{"compound": "anti-CdI2-type dititanium oxide", "method": "SevenNet-l3i5 (machine-learned potential)", "volume [Å³/atom]": 12.3}
{"compound": "KFeFCl2", "space_group": "P4/mmm, #123", "method": "MS0", "largest spin moment on one atom [μB]": 3.603}
{"compound": "SrCdSbBr", "space_group": "R-3m, #166", "system": "As incorporated on the Sb sublattice, 1 out of 8", "method": "r2SCAN+D3(BJ)", "substitution energy [eV]": -0.23}
{"compound": "Cd3ZnS2Te2", "space_group": "P3m1", "method": "CAM-B3LYP", "calculated widest gap near the Fermi level [eV]": 3.426, "calculated gap between filled and empty levels [eV]": 3.426}
{"compound": "ScPt2Zn", "space_group": "I-4m2", "system": "(100) surface, 3.8 Å film", "method": "DFT-PBEsol", "density of states within about 0.2 eV of the Fermi level [states/eV per atom]": 0.525}
{"compound": "Sc4SbS2", "space_group": "P21/m, #11", "method": "DFT-r2SCAN", "lattice constant a [Å]": 3.815, "lattice constant b [Å]": 12.36, "lattice constant c [Å]": 6.354}
{"compound": "AgCuZnGeTe4", "space_group": "I-4, #82", "method": "DFT-r2SCAN", "density of states within about 0.4 eV of the Fermi level [states/eV per atom]": 0.143}
{"compound": "YScPd2Ga2(11-20) surface", "space_group": "P-3m1, #164", "system": "4.4 Å thick", "method": "DFT-HSE06", "remark": "doubtful: it includes the strain energy of another functional's geometry", "surface energy [J/m2]": 1.46}
{"compound": "Ni4Pd", "space_group": "Immm, #71", "method": "HSEsol", "magnetic moment [μB/atom]": 0.73}
{"compound": "NiBiSe(001) surface", "space_group": "P213, #198", "system": "6.1 Å thick", "method": "DFT-PBEsol", "surface energy [J/m2]": 0.57}
{"compound": "BaCdOS(11-20) surface", "space_group": "P63mc, #186", "system": "6.3 Å thick", "method": "HISS", "remark": "doubtful: it includes the strain energy of another functional's geometry", "surface energy [J/m2]": 0.60}
{"compound": "LaRu2Sb2", "system": "(101)-oriented film, film thickness ~8 Å, plane indexed on the ordered lattice, Bi replacing the outermost Sb atoms", "method": "DFT-PBEsol", "mean distance to the nearest neighbour [Å]": 2.637, "height between the outermost atoms [Å]": 8.123, "distance from a replaced site to the nearest atom of the rest of the film [Å]": 2.730}